Simulation summary

VPt2SSe5 (space group P3m1), at the lattice parameters of TaPt2SSe5 by BEEF-vdW (remark: doubtful: it relaxed to a cell whose proportions differ from the given one's by over 8%) → density of states within about 0.2 eV of the Fermi level 0.382 states/eV per atom, spin polarisation near the Fermi level 55.18 %, largest spin moment on one atom 1.337 μB